DFT results

aluminum nitride (AlN), Zn$_\text{Al}$-Ti$_\text{Al}$ pair, charge -1, spin 1/2, about Cs symmetry, nucleus: Zn with 4 N at 2.00 to 2.05 Å, part of the defect, 2.95 Å from the atom with the most spin / HSE06 (remark: the isotropic part lacks core polarization) / ⁶⁷Zn Fermi contact parameter a -0.57 MHz / axial hyperfine parameter b(⁶⁷Zn) (where A∥ = a + 2b) -0.28 MHz